First-principles data

Calculations on gaseous W(NH2)5 with PBE0-D3(BJ) yield a shortest W–N bond distance between the central atom and a ligand of 1.945 Å, a longest W–N coordination distance at the W center of 1.983 Å, an intrinsic atomic orbital charge on the central W of 1.64 e and a central-atom W charge from Bader charge analysis of 2.61 e.